Computed values

DFT-r2SCAN predicts that Gd/Ru site exchange in Gd5O12Ru2 (space group C2/m, no. 12) (charge: 0) has an energy to exchange two nearby atoms of 3.28 eV.

r²SCAN with HSE06 band edges predicts that a vacant Na site (Va_Na) in Ag3F6Na3O6W2 (space group R-3, no. 148) (site 3a at 0 0 0) (remark: further charges may be stable) has a unpaired electrons (charge 0) of 1 and a unpaired electrons (charge -1) of 0.00.

DFT-HSE06 gives the (011) surface of SrCa3Sn2 (space group Pmc21) (ending in SrSn over Ca, from the bulk band edges) an electron affinity of 2.58 eV.

DFT-r2SCAN gives the complex formed by interstitial N and P substituting for C (N_i–P_C) in 4H-silicon carbide a metastable transition level above valence band (+2/+1) of 0.57 eV and a metastable transition level above valence band (+1/0) of 0.39 eV.

r²SCAN+rVV10 predicts that the (0001) facet of Cd2Sb2Sr (space group P-3m1, no. 164) (outermost layer Cd, subsurface Sb) has an outer atoms move out from slab middle (Cd) of -0.30 Å.

DFT-r2SCAN gives the (110) facet of Cu3Mn (space group Pm-3m, no. 221) (outermost layer 2 Cu, subsurface MnCu) a work function of 4.57 eV.

r²SCAN with HSE06 band edges predicts that Cl substituting for S (Cl_S) in Er3NdS6 (space group P2_1/m, no. 11) (site 2e at 0.48 0.25 0.11, in the growth that favours it most) (remark: further charges may be stable) has a formation energy with Fermi level in mid gap of -0.65 eV.

PBE0 gives the complex formed by Y substituting for Hf and Ta substituting for Hf (Y_Hf–Ta_Hf) in ferroelectric orthorhombic hafnium oxide (remark: some electrons of Ta_Hf–Y_Hf(-3) may be the host's own; some electrons of Ta_Hf–Y_Hf(-4) may be the host's own) a transition level above valence band (-3/-4) of 5.90 eV.

r²SCAN with HSE06 band edges gives a Ta interstitial (Ta_i) in Ag2O11Ta4 (space group R-3c, no. 167) (remark: further charges may be stable) a transition level above valence band (+5/+4) of 2.69 eV, a transition level below conduction band (+5/+4) of 1.44 eV, a transition level above valence band (+4/+3) of 2.87 eV, a transition level below conduction band (+4/+3) of 1.26 eV, a transition level above valence band (+3/+2) of 3.44 eV and a transition level below conduction band (+3/+2) of 0.69 eV.

DFT-HSE06 gives La substituting for Ca (La_Ca) in AgCaP (space group P-62m, no. 189) a transition level above valence band (+1/0) of 0.15 eV and a transition level below conduction band (+1/0) of 0.00 eV.

DFT-HSE06 gives the complex formed by Y substituting for Zr and C substituting for O (Y_Zr–C_O) in monoclinic zirconia (space group P2_1/c, no. 14) (remark: C_O–Y_Zr(+5) may not be converged; C_O(+6) may not be converged; the host may rearrange around Y_Zr(+1)) a binding energy (positive if they attract) (Fermi level at the host's own trapped hole's level) of 0.98 eV.

RPA+ on HSE06's orbitals predicts that Zr migration by the interstitial mechanism in BN (zinc-blende, charge +4) (remark: In r2SCAN a form with the displaced host atom further from the guest, or the host further rearranged, lies up to 0.6 eV below the lowest compact form; this method missed its lab check) has a migration barrier (in all three dimensions) of 3.83 eV.

DFT-HSE06 predicts that the (010) facet of strontium selenite (space group P2_1/m, no. 11) (outermost layer O, subsurface SrSeO, from the bulk band edges) has an ionization potential of 7.29 eV.

DFT-HSE06 gives interstitial H (H_i) in calcium pyrotantalate (space group C2/m, no. 12) a transition level above valence band (+1/-1) of 4.39 eV and a transition level below conduction band (+1/-1) of 1.86 eV.

DFT-r2SCAN predicts that GeNd2O5 (space group P2_1/c, no. 14) has a nearest neighbours (Ge–O) of 1.71 Å and a nearest neighbours (Nd–O) of 2.35 Å.

r²SCAN with HSE06 band edges gives Si substituting for Al (Si_Al) in Al4O8Ti (space group C2/m, no. 12) (site 4i at 0.46 0 0.29) (remark: further charges may be stable; Its formation energy is below zero at every Fermi level, so either the crystal takes up this defect in bulk, or a competing phase that would limit it isn't listed) a zero phonon line (hole capture at charge 0) of 3.17 eV, a relaxation energy (hole capture at charge 0) of 0.81 eV, a mean phonon energy (hole capture at charge 0) of 90 meV, a lower bound on the Huang Rhys factor (hole capture at charge 0) of 9.1, a classical barrier to nonradiative capture (hole capture at charge 0) of 1.70 eV and an emission peak if radiative (hole capture at charge 0) of 2.35 eV.